DFT results

At the PBEsol+SOC level, PbRh (P6_3/mmc, no. 194) shows a N(E_F) of 0.368 states/eV per atom and an avg. Fermi velocity v_F of 7.091 10⁵ m/s.

According to DFT-r2SCAN, ordered Sn0.25Ge0.75Se0.5Te0.5 (C2/m, no. 12) has a mean atomic volume of 25.9 Å³/atom.

At the DFT-PBE level, ordered CuGa0.5Al0.5Te2 (I-4, no. 82) shows a cell parameter a of 6.093 Å, a cell length c of 12.13 Å, a density ρ of 5.414 g/cc and an average nearest-neighbor distance ⟨d_NN⟩ of 2.616 Å.

According to r2SCAN+rVV10, SnZrSe2Te2 (P2/m, no. 10) (with the lattice vectors of ZrPtSe2Te2) has a DOS within ~0.2 eV of E_F of 0.333 states/eV per atom.

At the GFN1-xTB (tight binding) level, GeSi2N4 (P2_1/m, no. 11) ((001)-plane biaxial strain: -2%) shows a theoretical smallest direct gap of 3.995 eV.

At the DFT-PBE level, AlRuLa2O6 (P4/mmm, no. 123) (remark: doubtful: it includes the strain energy of another functional's geometry) shows a formation energy of -2.63 eV per atom.

At the PBE+D3(BJ) level, W3NbSe8 (Pmm2, no. 25) (uniaxial [100] strain of +2.4%) shows a cell parameter a of 3.396 Å, a b of 12.62 Å, a cell length c of 5.716 Å, a density ρ of 8.652 g/cc, an average nearest-neighbor distance ⟨d_NN⟩ of 2.540 Å and a minimum first-shell coordination distance d_min of Nb of 2.577 Å.

At the GLLB-SC level, ordered Mg0.25Cd0.25Zn0.5S (P3m1, no. 156) shows a hole conductivity effective mass (directional harmonic mean) of 0.625 mₑ.

According to DFT-PBE, NiCo2RuSi8 (R3m, no. 160) (uniaxial [0001] strain of -2%) has an average Poisson strain of 0.644 %.

According to DFT-PBE, ordered Ge2.5Si0.5N4 (I-4, no. 82) ((001)-plane biaxial strain: +3%) has a strain along the (001) plane normal of -3.087 %.

At the DFT (LDA) level, SnVSe4 (P2/m, no. 10) (uniaxial strain ∥ [001]: +3.6%, transverse dimensions constant) shows a theoretical electronic band gap of 0.00 eV.

According to DFT-PBE, a sheet of TiMo2S6 has an E_vac − E_F of 5.68 eV.